First-principles data

tetragonal InMg2SrGe (I4mm) by DFT (r2SCAN) => room-temperature resistivity 16.5 μΩ cm
monoclinic Ca6S5Se (C2/m), external pressure of 8 GPa by HISS => theoretical E_g (direct) 4.250 eV
HfZr3C2As2 (P3m1) by DFT (r2SCAN) => theoretical E_gap 0.00 eV
monoclinic ZnHg2CdS4 (Cm) by rev-vdW-DF2 => volume per atom 24.8 Å3/atom
triclinic Ba3As5PN8O6 (P1) by hybrid DFT (HSE06) => volume per atom 14.7 Å3/atom
β-GaS (P63/mmc) by evGW0@r2SCAN => theoretical E_g (direct) 3.264 eV [measured: smallest direct gap 2.8 eV (298 K, approximate one-photon absorption edge)]
SrCaO2 (P-4m2) by DFT (r2SCAN) => volume per atom 19.6 Å3/atom
Rb2AcYTe4 (P2/m) by SevenNet-l3i5 (machine-learned potential) => E_f -1.44 eV per atom
orthorhombic RbCsS2 (Imm2) by DFT (PBEsol) => static dielectric constant 5.5
tetragonal MnAu2GeS4 (I-4) by DFT (LDA) => max. atomic spin moment m_s 3.940 μ_B
W2N (R-3m), at 8 GPa by r2SCAN+SOC => D(E) averaged from about 0.2 eV below to about 0.2 eV above E_F 0.525 states/eV per atom, mean Fermi speed 3.988 10⁵ m/s
trigonal NiZnSb2 (P-3m1) by DFT (PBEsol) => Debye temperature from elastic wave velocities 278.6 K